Crystal  Space group  Case  Functional  Remark  Result
AlB2P3  P3m1  -0.5% axial strain in the [0001] direction  GLLB-SC  -  directional harmonic mean hole mass ⟨1/m_h*⟩⁻¹ 0.379 m0
AgNaI2O6  Pc  -  PBEsol  doubtful  directional harmonic mean hole mass ⟨1/m_h*⟩⁻¹ 4.509 m0
ScBi2AlO6  R3  -  vdW-DF-C09  -  directional harmonic mean hole mass ⟨1/m_h*⟩⁻¹ 0.958 m0; modulus of rigidity (Hill average) 56.21 GPa; Young's modulus (Voigt–Reuss–Hill average) 150.0 GPa; stiffness matrix element C11 265.7 GPa; stiffness matrix element C12 145.5 GPa
Ga5InN6  P3m1  -  r2SCAN  -  directional harmonic mean hole mass ⟨1/m_h*⟩⁻¹ 0.602 m0
CaBaF4  P4/mmm  +3% biaxial strain parallel to (001)  WC  doubtful  directional harmonic mean hole mass ⟨1/m_h*⟩⁻¹ 2.639 m0
In4Se3S  P3m1  +0.5% axial strain in the [1-100] direction  PBE+D3(BJ)  -  directional harmonic mean hole mass ⟨1/m_h*⟩⁻¹ 0.129 m0; strain energy per atom 0.063 meV atom⁻¹; uniaxial stress (tension positive) 0.277 GPa
GaInSSe  P-6m2  -  LDA  -  directional harmonic mean hole mass ⟨1/m_h*⟩⁻¹ 0.259 m0
InKF4  I-4m2  -  PBE  doubtful  directional harmonic mean hole mass ⟨1/m_h*⟩⁻¹ 4.575 m0
NbTaO5  P21/m  shear strain of +2.25% between the [001] and [010] directions  PBEsol  doubtful  directional harmonic mean hole mass ⟨1/m_h*⟩⁻¹ 2.329 m0
H2O  P42nm  -  rSCAN  -  directional harmonic mean hole mass ⟨1/m_h*⟩⁻¹ 2.295 m0
HfSnS4  P-3m1  at 2 GPa  LDA  -  directional harmonic mean hole mass ⟨1/m_h*⟩⁻¹ 0.532 m0
ZnCdMgO3  P3m1  +0.75% axial strain in the [1-100] direction  GLLB-SC  doubtful  directional harmonic mean hole mass ⟨1/m_h*⟩⁻¹ 1.300 m0